Computed values

Q: What does r²SCAN+U give for the (10-11) surface of MgCrF6 (R-3) (ending in half a plane of Mg over F)?
A: The outer atoms move out from slab middle (Mg) is -1.53 Å.

Q: What does r²SCAN give for the (100) surface of NiPd5 (P4/mmm) (half a layer of NiPd2 termination above 3 Pd)?
A: The outer atoms move out from slab middle (Ni) is -0.20 Å and the outer atoms move out from slab middle (Pd) is -0.08 Å.

Q: What does r²SCAN+rVV10 give for the (010) surface of Cl5NSi2 (P2_1/c) (Cl termination above Cl and Cl)?
A: The outer atoms move out from slab middle (Cl) is 0.00 Å.

Task: estimate the r²SCAN+U result for the (10-1) surface of La2MnO6V (P2_1/c) (O termination above O and O).
Answer: outer atoms move out from slab middle (O) -0.25 Å

Q: What does r²SCAN give for the (001) surface of MnMo5Ta6 (Immm) (Ta2Mo2 termination above Ta2MoMn)?
A: The outer atoms move out from slab middle (Ta) is -0.13 Å and the outer atoms move out from slab middle (Mo) is -0.05 Å.

Q: What does r²SCAN give for the (101) surface of anti-Ruddlesden–Popper As2Ca4O (half a layer of CaO termination above Ca)?
A: The outer atoms move out from slab middle (Ca) is 0.00 Å and the outer atoms move out from slab middle (O) is -0.12 Å.

Q: What does r²SCAN give for the (110) surface of GaMn2V (Fm-3m) (GaMn2V termination above GaMn2V)?
A: The outer atoms move out from slab middle (Mn) is 0.03 Å, the outer atoms move out from slab middle (V) is -0.04 Å and the outer atoms move out from slab middle (Ga) is -0.03 Å.

Q: What does r²SCAN give for the (01-15) surface of CuGdO2 (R-3m) (half a layer of GdO2 termination above Cu)?
A: The outer atoms move out from slab middle (Gd) is -0.30 Å.

Task: estimate the r²SCAN result for the (011) surface of antipolar orthorhombic O2Zr (Zr termination above 2 O).
Answer: outer atoms move out from slab middle (Zr) -0.88 Å

Q: What does r²SCAN give for the (011) surface of B4Nb3 (Immm) (half a layer of Nb termination above Nb and B)?
A: The outer atoms move out from slab middle (Nb) is -0.21 Å.

Q: What does r²SCAN+rVV10 give for the (103) surface of Au2BaSe2 (I4_1/amd) (half a layer of Au termination above Se)?
A: The outer atoms move out from slab middle (Au) is -1.36 Å.

Q: What does r²SCAN give for the (100) surface of O6Ta2Ti (P4_2/mnm) (3 O termination above TiTa2)?
A: The outer atoms move out from slab middle (O) is -0.01 Å.

Task: estimate the r²SCAN result for the (10-10) surface of LuCuIn (P-62m) (ending in half a plane of LuCuIn over In).
Answer: outer atoms move out from slab middle (Cu) -0.18 Å, outer atoms move out from slab middle (Lu) -0.29 Å and outer atoms move out from slab middle (In) 0.16 Å

Task: estimate the r²SCAN result for the (10-10) surface of hexagonal close-packed Ti (Ti termination above Ti).
Answer: outer atoms move out from slab middle (Ti) -0.09 Å

Q: What does r²SCAN give for the (11-1) surface of CaO4W (P2/c) (O termination above O and O)?
A: The outer atoms move out from slab middle (O) is 0.37 Å.

Task: estimate the r²SCAN result for the (112) surface of SmZn2Al2 (I4/mmm) (ending in Zn over SmAl2).
Answer: outer atoms move out from slab middle (Zn) -0.09 Å

Q: What does r²SCAN+U give for the (010) surface of F4FeZn (Cmmm) (F termination above ZnFeF2)?
A: The outer atoms move out from slab middle (F) is -0.04 Å.

Task: estimate the r²SCAN result for the (100) surface of HgNd2O4 (C2/m) (O termination above O and NdHg).
Answer: outer atoms move out from slab middle (O) -0.13 Å

Q: What does r²SCAN give for the (210) surface of BMnW (Pnma) (B termination above W)?
A: The outer atoms move out from slab middle (B) is -0.10 Å.

Task: estimate the r²SCAN result for the (11-20) surface of CuNd3S7Sn (P6_3) (Nd termination above half a layer of Nd and 2 S).
Answer: outer atoms move out from slab middle (Nd) -0.53 Å

Q: What does r²SCAN+U+rVV10 give for the (100) surface of F3InMn (P-1) (In termination above F)?
A: The outer atoms move out from slab middle (In) is 0.16 Å.

Q: What does r²SCAN+rVV10 give for the (010) surface of CsScSe5U (Cmcm) (2 Se termination above Cs)?
A: The outer atoms move out from slab middle (Se) is -0.02 Å.

Task: estimate the r²SCAN result for the (10-1) surface of N6Y5Zr (C2/m) (N termination above Y5ZrN4).
Answer: outer atoms move out from slab middle (N) -0.12 Å

Q: What does r²SCAN+rVV10 give for the (100) surface of Ag2BaBiP (P4/nmm) (Ag2BaBiP termination above Ag2BaBiP)?
A: The outer atoms move out from slab middle (Ba) is -0.20 Å, the outer atoms move out from slab middle (Bi) is 0.19 Å and the outer atoms move out from slab middle (P) is -0.14 Å.